First-principles data

compound, space group, method, result
PuMn₂Si₂, I4/mmm, r²SCAN, "sizes of spin moments (with spin-orbit coupling, Pu) 4.64 μB; sizes of spin moments (with spin-orbit coupling, Mn) 3.33 μB"
ZrFePt₂, I4/mmm, r²SCAN, "sizes of spin moments (with spin-orbit coupling, Zr) 0.21 μB; sizes of spin moments (with spin-orbit coupling, Fe) 2.99 μB; net spin moment (with spin-orbit coupling) 2.76 μB per formula unit"
Ni₂CoSb, P4/mmm, r²SCAN, "sizes of spin moments (with spin-orbit coupling, Ni) 0.41 μB; sizes of spin moments (with spin-orbit coupling, Co) 1.33 μB; net spin moment (with spin-orbit coupling) 1.94 μB per formula unit"
Cs3PaU2Se6, C2/m, r2SCAN+rVV10, "sizes of spin moments (with spin-orbit coupling, Pa) 1.11 μB; sizes of spin moments (with spin-orbit coupling, U) 2.52 μB"
Li₂Mg₃PuO₆, C2/m, r²SCAN, "sizes of spin moments (with spin-orbit coupling, Pu) 3.36 μB; net spin moment (with spin-orbit coupling) 3.85 μB per formula unit"
Sc₂MnIr₃, P6₃/mmc, r²SCAN, "sizes of spin moments (with spin-orbit coupling, Mn) 3.20 μB"
YTa₂Co₉, R3̄m, r²SCAN, "sizes of spin moments (with spin-orbit coupling, Y) 0.21 μB; net spin moment (with spin-orbit coupling) 13.70 μB per formula unit"
Ag14Mn2Te9, P-1, r2SCAN+rVV10, "sizes of spin moments (with spin-orbit coupling, Mn) 4.32 μB"
CePdHg, P6̄2m, r²SCAN, "sizes of spin moments (with spin-orbit coupling, Ce) 0.90 μB"
K3CeAc2S6, C2/m, r2SCAN+rVV10, "sizes of spin moments (with spin-orbit coupling, Ce) 0.99 μB; net spin moment (with spin-orbit coupling) 0.99 μB per formula unit"
MgVSn4, I4/mcm, r²SCAN, "sizes of spin moments (with spin-orbit coupling, V) 2.34 μB; net spin moment (with spin-orbit coupling) 2.69 μB per formula unit"
TaNbVW, F4̄3m, r²SCAN, "sizes of spin moments (with spin-orbit coupling, V) 1.47 μB"
Ag₂UBr₆, R3̄, r2SCAN+U, "sizes of spin moments (with spin-orbit coupling, U) 1.86 μB; net spin moment (with spin-orbit coupling) 1.90 μB per formula unit"
NaLiUSe₃, C2/m, r²SCAN, "sizes of spin moments (with spin-orbit coupling, U) 1.89 μB; net spin moment (with spin-orbit coupling) 1.89 μB per formula unit"
NaAm₃TaO₆, R3̄c, r²SCAN, "sizes of spin moments (with spin-orbit coupling, Am) 5.82 μB"
Na₂CaNpSe₄, P2/m, r2SCAN+rVV10, "sizes of spin moments (with spin-orbit coupling, Np) 2.89 μB"
PuO₂(O₂)·4H₂O, C2/c, r2SCAN+rVV10, "sizes of spin moments (with spin-orbit coupling, Pu) 1.54 μB; net spin moment (with spin-orbit coupling) 1.87 μB per formula unit"
Ca₃IrO₆, R3̄, r²SCAN, "sizes of spin moments (with spin-orbit coupling, Ir) 1.13 μB; sizes of spin moments (with spin-orbit coupling, O) 0.16 μB"
Sr₆Os₂ON₆, R3̄, r²SCAN, "sizes of spin moments (with spin-orbit coupling, Os) 0.43 μB"
HfTi₂Zn, P4/mmm, r²SCAN, "sizes of spin moments (with spin-orbit coupling, Ti) 0.78 μB"
Na₂WCl₆, P2₁/c, r2SCAN+U+rVV10, "sizes of spin moments (with spin-orbit coupling, W) 1.24 μB"
CuIrAsO₆, P3̄1c, r²SCAN, "sizes of spin moments (with spin-orbit coupling, Cu) 0.73 μB; sizes of spin moments (with spin-orbit coupling, Ir) 0.61 μB; sizes of spin moments (with spin-orbit coupling, O) 0.16 μB; net spin moment (with spin-orbit coupling) 2.64 μB per formula unit"
SrNi₂Sn₂O₇, I4/mmm, r2SCAN+U, "sizes of spin moments (with spin-orbit coupling, Ni) 1.67 μB"
ScMn₂Pt₉, P4/mmm, r²SCAN, "sizes of spin moments (with spin-orbit coupling, Mn) 4.06 μB; net spin moment (with spin-orbit coupling) 8.80 μB per formula unit"
C₁₅H₁₅Hf, P6₃/m, r2SCAN+rVV10, "sizes of spin moments (with spin-orbit coupling, Hf) 0.34 μB; net spin moment (with spin-orbit coupling) 1.00 μB per formula unit"
Hf5CrSb2, I4/mcm, r²SCAN, "sizes of spin moments (with spin-orbit coupling, Cr) 2.35 μB"
Na2TlRuCl8, P2/m, r2SCAN+rVV10, "sizes of spin moments (with spin-orbit coupling, Ru) 0.72 μB"
TiIr4Al5, P4/mmm, r²SCAN, "sizes of spin moments (with spin-orbit coupling, Ti) 0.46 μB"
Ce₂IrPdGe₄, Amm2, r²SCAN, "sizes of spin moments (with spin-orbit coupling, Ce) 0.91 μB"
MnPd₄Au₇, P1̄, r²SCAN, "sizes of spin moments (with spin-orbit coupling, Mn) 4.31 μB"
Cr₂MnIrN, Pmm2, r²SCAN, "sizes of spin moments (with spin-orbit coupling, Mn) 2.98 μB"
CrRh₂Ir, Amm2, r²SCAN, "sizes of spin moments (with spin-orbit coupling, Cr) 2.40 μB"